| Crystal | System | Theory | Remark | Binding energy of occupied level 13 (counted from the highest, with levels of like energy grouped) [eV] | Binding energy of occupied level 14 (counted from the highest, with levels of like energy grouped) [eV] | Binding energy of occupied level 15 (counted from the highest, with levels of like energy grouped) [eV] | Binding energy of occupied level 16 (counted from the highest, with levels of like energy grouped) [eV] | Binding energy of occupied level 17 (counted from the highest, with levels of like energy grouped) [eV] | Binding energy of occupied level 18 (counted from the highest, with levels of like energy grouped) [eV] |
|---|---|---|---|---|---|---|---|---|---|
| gaseous NbF5(NMe3) | name: pentafluoro(trimethylamine)niobium | G0W0@ωB97X-D3(BJ)//ωB97X-D3(BJ) | not checked against measurements | 16.7 | 17.1 | 17.3 | 17.9 | 21.0 | 24.0 |
| gaseous IrMeF3 | name: trifluoro(methyl)iridium | G0W0@ωB97X-D3(BJ)//ωB97X-D3(BJ) | not checked against measurements; a ground state's spin is unsure | 15.3 | 15.4 | 15.8 | 15.8 | 16.0 | 16.2 |